With DFT-PBEsol, we obtain for Zr$_{3}$HgN in #221 a magnetic moment of 0.0 μB per atom. Calculations on Li$_{2}$Ba$_{3}$CuAs$_{3}$ in #187 with r2SCAN+rVV10 yield a formation energy of -1.1 eV per atom.